compound & space group & method & remark & energy relative to the composition-weighted average of YScCu2O2Se2 and YScCu2O2Te2 in their P4mm forms [meV/atom] \\
\hline
YScCu2O2TeSe & Imm2, orthorhombic & MS0 & doubtful: it includes the strain energy of another functional's geometry & 8.833 \\